Calculated properties

InGaPAs(010) surface (Cm, #8), 10.3 Å film | DFT (r2SCAN) | ionisation energy 5.3 eV
manganese(II) selenide (MnSe) (P6$_{3}$/mmc, #194), (10-10) slab, 6.5 Å film | DFT-LDA (remark: not the ground state) | electron work function 5.0 eV